DFT-r2SCAN gives an O atom (bonded to 3 Ga at 1.88 to 1.95 Å) in amorphous gallium zinc oxide with an atomic Ga:Zn ratio of 5:1 (defect-free, quenched sample 4) (remark: such values missed their lab check; a learned potential made the glass) a quadrupole coupling C_Q of ¹⁷O of 6.21 MHz and a field-gradient asymmetry η of 0.30.
HSE06 ΔSCF on r2SCAN geometries predicts that an O atom (neighbours Ga at 1.81 Å (which has 4 O), Ga at 1.83 Å (4 O), Ga at 2.04 Å (4 O); 2.42 Å from the defect) at an O vacancy holding two H (charge 0; as two H on metals; the missing O was bonded to 1 In and 2 Ga; nearest metals Ga at 2.0 Å, Ga at 2.2 Å, In at 2.3 Å, Ga at 2.8 Å and Ga at 3.5 Å) in amorphous In-Ga oxide (In:Ga = 1:2) (remark: not checked against measurements; a learned potential made the glass) has a core-level O 1s binding-energy shift (relative to its element's mean in the defect-free film) of 0.06 eV.
optB88-vdW//rev-vdW-DF2 predicts that H loss from SiH4* to give SiH3* and H* on the Si-terminated (10-12) facet of NbSi2 already carrying 9.1 Cl adatoms per nm² (1.53 nm² cell) (remark: the same calculation in rev-vdW-DF2 missed its lab check on clean surfaces' barriers; the surface itself rearranges; an adsorbed state may be short-lived; the layer has a lower arrangement that the search missed; the layer rearranges into a higher form than its reference, and a lower one may exist; the search may have missed a lower arrangement of the layer; may include a further rebuilding of the surface; the barrier may be far too high, as the top wasn't joined to the reactant; no saddle, as the path falls straight to the products) has an energy of the proposed path's top above the adsorbed reactant of 0.74 eV.
DD-r2SCAN predicts that Ca on Zr's site next to N on O's site in monoclinic ZrO2 [P21/c] (in its lowest form at each charge) (remark: not checked against measurements) has a lowest principal value of the elastic dipole (positive if it expands the crystal) (charge +3, Fermi level at the valence band top) of 11.2 eV, a middle principal value of the elastic dipole (positive if it expands the crystal) (charge +3, Fermi level at the valence band top) of 23.5 eV and a highest principal value of the elastic dipole (positive if it expands the crystal) (charge +3, Fermi level at the valence band top) of 25.3 eV.
RPBE ΔSCF on r2SCAN+rVV10 geometries gives an F atom (bonded to Ta; F-Ta 1.88 Å) of intact adsorbed TaF5 on Ru(0001) (clean surface) (coverage 0.99 per nm²) (remark: not checked against measurements; a charge-transfer final state, so the main line may lie higher) a core-level F 1s binding-energy shift (relative to F bonded to Ta in gaseous TaF5, a mean over 5 such atoms, after adding the adsorbate-free surface's work function) of -3.97 eV.
rev-vdW-DF2 predicts that Pd in place of one Ta atom 4.0 Å below the Al-terminated Al3Ta(110) surface (remark: this method missed its lab check on pure metals) has a substitution energy (Pd taken from solid Pd, Ta returned to solid Ta) of -0.02 eV.
RPBE//rev-vdW-DF2 gives adsorbed CH2CHCCH on Ir(100) (remark: the same calculation in rev-vdW-DF2 missed its lab check on binding energies) a harmonic free energy of adsorption at 10 Pa (200 °C) of -1.70 eV, a harmonic free energy of adsorption at 10 Pa (300 °C) of -1.39 eV and a harmonic free energy of adsorption at 10 Pa (400 °C) of -1.08 eV.
DFT-r2SCAN predicts that a suspended (010)-oriented film, 1.17 nm in thickness, of NiSi (nickel monosilicide) [Pnma] (7 atomic layers, with 3.5 Cl atoms/nm² adsorbed in an ordered layer on the top face, 300 K, current along [100], by projection on atomic spheres) has a share of the ballistic conductance (layer 6 from the top, Ni/Si) of 14.0 % and a share of the ballistic conductance (layer 7 from the top, Ni/Si) of 18.9 %.